Calculated properties

substitutional H on an O site in amorphous gallium zinc oxide (Ga/Zn = 1/5), averaged over sites, Fermi level at E_C, chemical potentials from ½O2 and ½H2 by HISS (remark: a learned potential made the glass; not checked against measurements; some of its traps are shallow in r2SCAN, and may ionise in a larger cell) => energy required to form the defect in charge state -1 4.40 eV
HfZrO4 (HZO) in #2, iron in an interstitial position, ordered alloy by r2SCAN meta-GGA (remark: this charge state isn't settled) => shortest Fe–O separation, defect charge +2 1.88 Å, shortest Fe–O separation, defect charge +1 1.95 Å